1. Bi2O3 [R-3, no. 148]: r2SCAN meta-GGA volumetric mass density 4.86 g/cm³, energy above the convex hull of competing phases 174 meV per atom, cohesive energy 3.73 eV/atom [observed: Bi2O3 (P21/c): density 9.33 g/cm³ (296.45 K), cohesive energy 3.61 eV per atom (heats of formation)]